Q: What does r2SCAN+rVV10 give for a surface W atom (bonded to 10 W, and to Hf of the adsorbate; level with the adsorbate-free surface's top heavy atom) beside the adsorbed product of the step Hf(NMe2)4 → Hf(NMe2)3* + NMe2* on clean W(110) surface (at a coverage of 0.88/nm²) (remark: the product may have lower forms)?
A: The lower end of the W–W bond-length range is 2.69 Å, the longest W-W bond distance is 3.23 Å and the bond length between surface W and adsorbate Hf is 2.82 Å.